Calculated properties

We ran DLPNO-CCSD(T)/CBS//B3LYP-D4 plus ωB97M-V/SMD solvation with no outer waters on the reaction [Hf(C₂H₃O₂)(OH)(H₂O)₄]²⁺ + C₂H₄O₂ ⇌ [Hf(C₂H₃O₂)₂(H₂O)₄]²⁺ + H₂O in aqueous solution (ligand, in any protonation state: acetate) (remark: not checked against measurements, and ωB97M-V/SMD's mean absolute error on binding constants is 9.3 log units) and found that its log_10 K (25 °C) is 1.0. We ran r2SCAN-D4/SMD//B3LYP-D4 with no outer waters on the aqueous 1:1 reaction between [Ge(C₂O₄)₂(OH)₂]²⁻ and neutral C₂H₂O₄ yielding [Ge(C₂O₄)₃]²⁻ with loss of 2 H₂O (ligand, in any protonation state: oxalate) (remark: not checked against measurements, and ωB97M-V/SMD's mean absolute error on binding constants is 9.3 log units) and found that its log_10 K (25 °C) is 8.3. We ran r2SCAN-D4/SMD//B3LYP-D4 with 12 explicit outer waters on the aqueous equilibrium [TiO(OH)4]²⁻ + C2H6O2 ⇌ [TiO(C2H4O2)(OH)2]²⁻ + 2 H2O (ligand, in any protonation state: ethylene glycol) (remark: not checked against measurements, and ωB97M-V/SMD's mean absolute error on binding constants is 2.5 log units) and found that its log_10 K (25 °C) is 6.2. We ran ωB97M-V/SMD//B3LYP-D4 with 12 explicit outer waters plus a DLPNO-CCSD(T) correction found without them on the aqueous equilibrium [Zr(OH)4(H2O)2] + C6H15NO3 ⇌ [Zr(C6H12NO3)(OH)(H2O)] + 4 H2O (ligand, in any protonation state: triethanolamine) (remark: not checked against measurements, and ωB97M-V/SMD's mean absolute error on binding constants is 2.5 log units) and found that its log_10 K (25 °C) is 6.5. When the reaction [Zr(C₅H₇O₂)(OH)(H₂O)₄]²⁺ + C₅H₈O₂ ⇌ [Zr(C₅H₇O₂)₂(H₂O)₄]²⁺ + H₂O in aqueous solution (ligand, in any protonation state: acetylacetonate) is calculated with PBE0-D3(BJ)/SMD//B3LYP-D4 with no outer waters (remark: not checked against measurements, and ωB97M-V/SMD's mean absolute error on binding constants is 9.3 log units), the log_10 K (25 °C) is 6.4. We ran ωB97M-V/C-PCM//B3LYP-D4 with no outer waters on the reaction [TiO(H₂O)₅]²⁺ + C₄H₆O₅ ⇌ [TiO(C₄H₆O₅)(H₂O)₄]²⁺ + H₂O in aqueous solution (ligand, in any protonation state: L-malate) (remark: not checked against measurements, and ωB97M-V/SMD's mean absolute error on binding constants is 9.3 log units) and found that its log_10 K (25 °C) is -1.1. When the aqueous equilibrium [Ge(OH)5]⁻ + C2H4O3 ⇌ [Ge(C2H2O3)(OH)3]⁻ + 2 H2O (ligand, in any protonation state: glycolate) is calculated with ωB97M-V/SMD//B3LYP-D4 with 12 explicit outer waters (remark: not checked against measurements, and ωB97M-V/SMD's mean absolute error on binding constants is 2.5 log units), the log_10 K (25 °C) is 10.4 and the standard molar Gibbs energy of reaction at 25 °C is -59.6 kJ/mol. When the aqueous equilibrium [Hf(C2H5NO2)(OH)2(H2O)3]²⁺ + C2H5NO2 ⇌ [Hf(C2H4NO2)(C2H5NO2)(OH)(H2O)3]²⁺ + H2O (ligand, in any protonation state: glycinate) is calculated with ωB97M-V/SMD//B3LYP-D4 with no outer waters (remark: not checked against measurements, and ωB97M-V/SMD's mean absolute error on binding constants is 9.3 log units), the log_10 K (25 °C) is 3.7 and the standard molar Gibbs energy of reaction at 25 °C is -21.2 kJ/mol.